Computed values

We ran PBEsol on HSE06 bands+SOC on ZnTe [F-43m] and found that its electron mobility at 300 K (mean over directions) is 1419 cm²/(V s) and its hole mobility at 300 K (mean over directions) is 167.6 cm²/(V s). Experimentally, ZnTe (F-43m) has an electron mobility of 340 cm²/(V s) (sphalerite, 298 K) and a hole mobility of 100 cm²/(V s) (zinc blende, approximate).